reaction RuO(cymene)* → Ru(cymene)* + O* on Ru(10-11), cymene: p-cymene / rev-vdW-DF2 (remark: this method missed its lab check; an adsorbate's ring lies on the surface, and has nearly left its metal) / transition-state energy relative to the adsorbed reactant 0.38 eV
a shorted capacitor of polar (Pca21) Hf0.5Zr0.5O2 (111) between Rh(111) electrodes, 6 cation planes thick, ordered alloy, fcc Rh strained to fit the film, abrupt single-domain model, polarization counted from cubic fluorite, with 1/2 F added for each outermost cation at its top interface, polarized toward the top interface / TASK on r²SCAN+rVV10 geometries (remark: not checked against measurements; rough, as the potential in the film isn't linear; the film became distorted at an interface) / electric field in the film perpendicular to the interfaces (positive in the polarisation direction) 1.9 MV/cm
In adatom on freestanding monolayer 1T-SnSe2 / HSE06 hybrid DFT (remark: such sites, shapes and spins missed their lab check) / In height above the top atomic layer in charge state +1 2.17 Å / atomic charge of In by Bader partitioning, total charge +1 0.71 e
surface decomposition of Ni(CH2CHCH2)2* to Ni(CH2CHCH2)(CH2CHCH)* + H* on the Al termination of Ni2Al3(10-11) / optB88-vdW//rev-vdW-DF2 (remark: the same calculation in rev-vdW-DF2 missed its lab check) / transition-state energy relative to the adsorbed reactant 0.82 eV / E_TS relative to the gas-phase reactant -2.66 eV